Within r2SCAN+rVV10, the (100) facet of BiPd₂La₂ (#127) (half a plane of Bi termination above Pd) is found to have a surface energy of 1.2 J/m2.
Within DFT-r2SCAN, the (101̄2) facet of Be₂CaAs₂ (#164) (As termination above Be, from the bulk band edges) is found to have an electron affinity of 3.4 eV.
Within DFT-r2SCAN, Ta substituting for Hf paired with H at an interstitial site (Ta(Hf)–Hᵢ) in HfO₂ (#29) is found to have a binding energy (positive if they attract) (Ta_Hf(+1) + H_i(+1) → Ta_Hf–H_i(+2)) of -0.14 eV, a binding energy (positive if they attract) (Ta_Hf(+1) + H_i(-1) → Ta_Hf–H_i(0)) of 0.43 eV, a binding energy (positive if they attract) (Ta_Hf(0) + H_i(-1) → Ta_Hf–H_i(-1)) of 0.31 eV, a binding energy (positive if they attract) (Ta_Hf(-1) + H_i(-1) → Ta_Hf–H_i(-2)) of 0.34 eV and a binding energy (positive if they attract) (Ta_Hf(-2) + H_i(-1) → Ta_Hf–H_i(-3)) of 0.47 eV.
Within DFT-r2SCAN, the (031) facet of Zr₃Y₄O₁₂ (#2) (ZrO₂ termination above Y₄ZrO₈, from the bulk band edges) is found to have an electron affinity of 1.0 eV.